According to DFT-HSE06, CuZn3Te4 (P-43m, no. 215) (under biaxial strain of -2% in the (110) plane) has a calculated VBM–CBM gap of 0.00 eV.
At the DFT-HSE06 level, MgTiPd2 (Fm-3m, no. 225) (lattice fixed to that of MgHfPd2) shows a calculated VBM–CBM gap of 0.00 eV.